At the DFT-r2SCAN level, HfW in Cmmm shows a transverse speed of sound in a polycrystal of 1.958 km/s and an elastic Debye temperature of 249.3 K.
At the DFT-r2SCAN level, Pb3HfTi2O9 in Cm shows a transverse speed of sound in a polycrystal of 2.248 km/s and an elastic Debye temperature of 316.0 K.
At the DFT-PBE level, ZrW in Cmmm shows a transverse speed of sound in a polycrystal of 1.973 km/s and an elastic Debye temperature of 249.9 K.
At the optB88-vdW level, CdO in Fm-3m shows a transverse speed of sound in a polycrystal of 2.578 km/s and an elastic Debye temperature of 361.5 K. Experimentally, it has a Debye temperature of 450 K.
According to DFT-r2SCAN, Al3As2Sb in P3m1 has a transverse speed of sound in a polycrystal of 3.189 km/s and an elastic Debye temperature of 360.6 K.
At the r²SCAN+rVV10 level, InGaAs2 in Amm2 shows a transverse speed of sound in a polycrystal of 2.565 km/s and an elastic Debye temperature of 289.9 K.
According to MACE-MPA-0 (machine-learned potential), AgCd2AlTe4 in P1 has a transverse speed of sound in a polycrystal of 1.449 km/s and an elastic Debye temperature of 149.1 K.
According to DFT-PBE, GaBP2 in P-4m2 has a transverse speed of sound in a polycrystal of 4.696 km/s and an elastic Debye temperature of 613.7 K.
At the DFT-PBEsol level, Cu2InAlO4 in P2/m shows a transverse speed of sound in a polycrystal of 3.051 km/s and an elastic Debye temperature of 448.7 K.
According to DFT (LDA), SiSn in R-3m has a transverse speed of sound in a polycrystal of 2.481 km/s and an elastic Debye temperature of 279.1 K.
According to DFT-PBEsol, Pb2TiFeO6 in P4/mmm has a transverse speed of sound in a polycrystal of 3.214 km/s and an elastic Debye temperature of 470.8 K.
According to DFT-PBEsol, Ga2PAs in P-4m2 has a transverse speed of sound in a polycrystal of 3.172 km/s and an elastic Debye temperature of 377.7 K.
At the DFT-PBEsol level, VWC2 in Pmm2 shows a transverse speed of sound in a polycrystal of 4.291 km/s and an elastic Debye temperature of 665.2 K.
At the DFT-PBEsol level, Sc3InAlN5 in Cm shows a transverse speed of sound in a polycrystal of 5.133 km/s and an elastic Debye temperature of 763.3 K.
According to DFT-PBEsol, TiSn2SiO8 in P-1 has a transverse speed of sound in a polycrystal of 4.425 km/s and an elastic Debye temperature of 668.6 K.
According to MACE-MPA-0 (machine-learned potential), R8 germanium has a transverse speed of sound in a polycrystal of 2.369 km/s and an elastic Debye temperature of 282.7 K. Experiment gives Ge (Fd-3m) a transverse speed of sound of 3.18 km/s (298 K, quasi-isotropic). Experiment gives Ge (diamond, Fd-3m) a Debye temperature of 378 K (0 K).
According to DFT-PBE, InGa2Al3P6 in P31m has a transverse speed of sound in a polycrystal of 3.692 km/s and an elastic Debye temperature of 437.3 K.
At the DFT-r2SCAN level, cubic cadmium stannate shows a transverse speed of sound in a polycrystal of 2.437 km/s and an elastic Debye temperature of 339.6 K.
According to PET-OMAD-S (machine-learned potential), Ti3CN2 in C2/m (C2/m ordering) has a transverse speed of sound in a polycrystal of 5.845 km/s and an elastic Debye temperature of 910.8 K.
At the WC level, CdZn3O4 in Amm2 shows a transverse speed of sound in a polycrystal of 2.115 km/s and an elastic Debye temperature of 301.8 K.
At the DFT-PBEsol level, Al4PAs2Sb in P3m1 shows a transverse speed of sound in a polycrystal of 3.157 km/s and an elastic Debye temperature of 364.2 K.
At the PET-OMAD-S (machine-learned potential) level, Sc3InGa2N6 in C2/c shows a transverse speed of sound in a polycrystal of 4.307 km/s and an elastic Debye temperature of 644.6 K.
According to DFT-r2SCAN, Cs2AuCuO2 in C2/m has a transverse speed of sound in a polycrystal of 1.077 km/s and an elastic Debye temperature of 118.6 K.
According to PET-OMat-S (machine-learned potential), WZ gallium arsenide has a transverse speed of sound in a polycrystal of 2.741 km/s and an elastic Debye temperature of 314.2 K. In experiments on GaAs (F-43m), the transverse speed of sound is 3.35 km/s (single crystal, 300 K, piezoelectrically active shear mode). In experiments on GaAs (zincblende, F-43m), the Debye temperature is 345 K (0 K, from elastic constants).
According to SevenNet-l3i5 (machine-learned potential), ScInSiGeO7 in C2 (ordered, space group C2, 100% unlike pairs) has a transverse speed of sound in a polycrystal of 3.469 km/s and an elastic Debye temperature of 497.1 K.
According to DFT-PBE, YGaAlN3 in Cm has a transverse speed of sound in a polycrystal of 3.723 km/s and an elastic Debye temperature of 526.1 K.
At the DFT-r2SCAN level, anatase-type zirconia shows a transverse speed of sound in a polycrystal of 2.896 km/s and an elastic Debye temperature of 401.5 K. When ZrO2 (phase not stated) is measured, the transverse speed of sound is 3660 m/s (ceramic, sample density 5.70 g/cm3).
At the DFT-PBE level, VO2 in P21/c shows a transverse speed of sound in a polycrystal of 4.461 km/s and an elastic Debye temperature of 704.3 K. When it is measured, the Debye temperature is 700 K (calorimetric, from heat capacity at 50-100 K, vacuum adiabatic calorimetry).
At the r²SCAN+D3(BJ)-ATM level, HZO in Cmmm shows a transverse speed of sound in a polycrystal of 3.767 km/s and an elastic Debye temperature of 537.5 K.
According to DFT (LDA), TaSbO5 in Pm has a transverse speed of sound in a polycrystal of 3.212 km/s and an elastic Debye temperature of 450.4 K.
According to GFN1-xTB (tight binding), SnSi4C5 in P3m1 has a transverse speed of sound in a polycrystal of 5.411 km/s and an elastic Debye temperature of 788.4 K.
At the optB88-vdW level, Al2AsSb in R3m shows a transverse speed of sound in a polycrystal of 2.994 km/s and an elastic Debye temperature of 330.1 K.